LiLa2FeO6 (R-3), Pt substituting for Fe, 1 in 4 by HSE06 hybrid DFT (remark: not the ground state) → calculated gap between filled and empty levels 1.109 eV, net spin moment of the cell 10 μB, largest spin moment on one atom 2.719 μB
Cu₂C₃S₃ (P-1, #2), Bi_Cu center (site 1 of 3), 25% Bi substitution by HSE06 hybrid DFT → density of states within about 0.4 eV of the Fermi level 0.176 states/eV per atom
ZnGeO₃ (Pnma, #62) by evGW@r²SCAN → calculated widest gap near the Fermi level 4.780 eV, calculated gap between filled and empty levels 4.780 eV
InSiTe3 (P-31m), sheet, 3 layers by r²SCAN+D3(BJ) → hole mass (harmonic mean over directions) 0.316 m_e